* alpha-quartz GeO₂ (P3₁21), Beᵢ migration, path: the lowest for long-range travel along one line, charge +2: r2SCAN meta-GGA (remark: not checked against measurements) migration energy barrier 0.49 eV, pressure derivative of the migration barrier, dE_m/dP 1.6 Å3, dE_m/dε for in-plane biaxial strain, (001) plane (ε > 0 in tension) -9 meV/%, lowest (signed) strain coefficient of the migration energy among orientations, under uniaxial tension along [100] -10 meV/%, max. dE_m/dε over orientations (uniaxial stress ∥ [100], tensile ε > 0) 6 meV/%
* diffusion of the pair of substitutional Ti and a vacancy on Rh sites along the Σ5 (310)[001] symmetric tilt grain boundary in CsCl-type RhAl: DFT (PBEsol) (remark: not checked against measurements; a path might leave an antisite behind; may depend on the cell's width) migration barrier along [1-30] 4.71 eV
* TiC (Fm-3m), vacancy-mediated migration of Hf, replacing titanium, with a titanium-site vacancy as its partner: r2SCAN meta-GGA (remark: not checked against measurements; a lower path may be missing; activation energies built on it missed their lab check) migration energy for three-dimensional diffusion 5.91 eV, E_saddle,max (solute hops) − E_min (solute–vacancy pair) 5.91 eV
* diffusion of the pair of substitutional Mn and a vacancy on Al sites along the Σ5 (210)[001] symmetric tilt grain boundary in L12 Al3Sc: r2SCAN meta-GGA (remark: not checked against measurements) migration barrier along [001] 1.00 eV, migration barrier along [1-20] 1.59 eV, lowest activation energy for migration along the boundary minus that in the bulk -0.19 eV, migration barrier in the easiest direction minus the bulk's, plus the segregation energy -1.66 eV
* diffusion of the interstitial C along the Σ5 (310)[001] symmetric tilt grain boundary in θ-CuAl2: RPBE (remark: not checked against measurements; some host atoms leave their sites in the lowest form) migration barrier along [001] 0.53 eV, migration barrier along [1-30] 1.73 eV, lowest activation energy for migration along the boundary minus that in the bulk -0.24 eV, migration barrier in the easiest direction minus the bulk's, plus the segregation energy -0.47 eV
* diffusion of the pair of substitutional S and a vacancy on Si sites along the Σ5 (310)[001] symmetric tilt grain boundary in fluorite CoSi2: r2SCAN meta-GGA (remark: not checked against measurements; a lower path may exist) migration barrier along [001] 2.58 eV, migration barrier along [1-30] 3.25 eV, lowest activation energy for migration along the boundary minus that in the bulk 0.49 eV, migration barrier in the easiest direction minus the bulk's, plus the segregation energy -1.98 eV
* HfC (Fm-3m), vacancy-mediated migration of Ag, replacing hafnium, with a hafnium-site vacancy as its partner: PBEsol on r2SCAN geometries (remark: not checked against measurements; an upper bound; a lower path may be missing; activation energies built on it missed their lab check) migration energy for three-dimensional diffusion 6.92 eV, E_saddle,max (solute hops) − E_min (solute–vacancy pair) 3.78 eV
* RuSi (Pm-3m), Inᵢ migration: optB86b-vdW on r2SCAN geometries (remark: not checked against measurements) migration energy for three-dimensional diffusion 3.05 eV, solution energy at the highest saddle point, relative to bulk In 10.64 eV
* Pt (Fm-3m), Pt-vacancy-assisted migration of Pt-site Ag, path: the lowest for long-range travel: RPBE migration energy barrier 1.08 eV
* diffusion of the pair of substitutional Si and a vacancy on Hf sites in bulk monoclinic HfO2, charge -4: DD-PBE0 (remark: the same calculation in r2SCAN missed its lab check; no finite-size charge correction) activation energy for migration 4.28 eV
* V₂AlC (P6₃/mmc), Pdᵢ migration: r2SCAN meta-GGA (remark: not checked against measurements) in-plane migration barrier, (001) plane 0.47 eV, upper limit on the migration energy for diffusion in all three dimensions 9.29 eV, solution energy at the highest saddle point, relative to bulk Pd 2.53 eV
* diffusion of the interstitial H along the coincidence interface of IrAl(110) with O-terminated α-quartz SiO2(0001), matched at 10:6 surface cells, rotated by 0°, SiO2 strained by 1.4% and -0.6%: RPBE (remark: the same calculation in r2SCAN missed its lab check; an idealized interface) migration barrier along [001] 1.24 eV, migration barrier along [1-10] 0.84 eV, lowest activation energy for migration along the boundary minus that in the bulk 0.29 eV, migration barrier in the easiest direction minus the bulk's, plus the segregation energy -2.08 eV
* zinc-blende GaAs, Ptᵢ migration, path: the lowest for long-range travel, charge 0: DFT (PBEsol) migration energy barrier 0.44 eV
* Ta₅N₆ (P6₃/mcm), Znᵢ migration: PBEsol on r2SCAN geometries (remark: not checked against measurements; a lower path may be missing; may be a little too low, as the path may rely on the cell's periodic images) in-plane migration barrier, (001) plane 4.12 eV, upper limit on the migration energy for diffusion in all three dimensions 8.26 eV, solution energy at the highest saddle point, relative to bulk Zn 6.51 eV
* CaF2 (Fm-3m), Al migration by the interstitial mechanism, path: the lowest for long-range travel, charge +1: DFT (PBEsol) (remark: not checked against measurements) migration energy barrier 1.16 eV
* ZrC (Fm-3m), vacancy-mediated migration of Li, replacing zirconium, with a zirconium-site vacancy as its partner: RPBE on r2SCAN geometries (remark: not checked against measurements; activation energies built on it missed their lab check) migration energy for three-dimensional diffusion 4.67 eV, E_saddle,max (solute hops) − E_min (solute–vacancy pair) 3.99 eV